In5GaP2As4 (space group P1), Al substituting for In (site 1 of 5), 1 in 10 by PBE => lattice constant a 4.226 Å, lattice constant b 7.372 Å, lattice constant c 11.23 Å, mean distance from the doped site to its 4 nearest neighbours 2.469 Å, change in volume per atom -2.038 %
(10-10)-oriented ZrTaC2 surface (space group R-3m), t_film = 3.7 Å by PBEsol => surface energy 3.11 J/m2
InAlNSb (space group P3m1), neutral Sb antisite on the Al site, 36-atom simulation cell, with respect to the elemental phases by PET-OMat-S (machine-learned potential) => defect formation energy 1.87 eV
ordered Zn0.5Cd0.5Se0.75Te0.25 (space group P3m1), neutral Zn vacancy (next to 1 Se and 3 Te), 32-atom simulation cell, with respect to the elemental phases by MACE-MPA-0 (machine-learned potential) => defect formation energy 2.05 eV